Calculated properties

r2SCAN+U run on Na2NiIO6 (P21/c) finished: maximum local magnetic moment = 1.59 μ_B, magnetization = 0.11 T